Calculated properties

Calculations on a pair made of a germanium-for-aluminum substitution and a vacant nitrogen site (Ge_Al–Va_N) in wurtzite aluminium nitride (spin state with total moment 0 μB for defect charge -2 and 1 μB for defect charge -3) with HSE (remark: such energies were too low in their lab check) yield a vertical photoionization energy for electron emission from charge state -3 of 1.62 eV and a vertical optical emission energy, defect to valence band, charge -3 before capture of 3.98 eV.
With HSE, we obtain for Mg on In's site next to a vacancy of O in bixbyite In2O3 (Ia-3) (on the In site with 6 O neighbours at a mean 2.19 Å, net spin 1 μB at charge +2 and 0 μB at charge +1, in a metastable form at charge +1) (remark: the host also self-traps holes; such energies were too low in their lab check) a vertical hole photoionization energy of the defect in charge state +2 of 1.59 eV.
Calculations on a pair made of a magnesium-for-hafnium substitution and a titanium-for-hafnium substitution (Mg_Hf–Ti_Hf) in monoclinic hafnium dioxide (spin-polarized, total moment 0 μB at charge state 0 and 1 μB at charge state -1, not the lowest-energy structure but a metastable one at charge state -1) with r²SCAN (remark: one charge is never the lowest (negative U); the host also self-traps holes; such energies were too low in their lab check) yield a vertical hole photoionization energy of the defect in charge state 0 of 4.03 eV.
Calculations on a substitutional chlorine dopant (Cl_C) in cubic diamond (carbon) (spin state with total moment 2 μB for defect charge -1 and 1 μB for defect charge -2) with HISS (remark: such values missed their lab check) yield a vertical photoionization energy for electron emission from charge state -2 of 0.39 eV and a vertical optical emission energy, defect to valence band, charge -2 before capture of 5.63 eV.
With r²SCAN, we obtain for an antimony-for-hafnium substitution (Sb_Hf) in ordered Hf0.5Zr0.5O2 (Pc, no. 7) (spin-polarized, total moment 1 μB at charge state -2 and 0 μB at charge state -3, not the lowest-energy structure but a metastable one at charge state -3) (remark: one charge is never the lowest (negative U); the same atoms are lower as another defect; such energies were too low in their lab check) a vertical photoionization energy for electron emission from charge state -3 of 1.38 eV.
Calculations on a pair made of an aluminum-for-silicon substitution and interstitial hydrogen (Al_Si–H_i) in α-quartz silicon dioxide (spin state with total moment 0 μB for defect charge 0 and 1 μB for defect charge -1) with HSE (remark: one charge is never the lowest (negative U); such energies were too low in their lab check) yield a vertical photoionization energy for electron emission from charge state -1 of 6.31 eV and a vertical optical emission energy, defect to valence band, charge -1 before capture of 1.51 eV.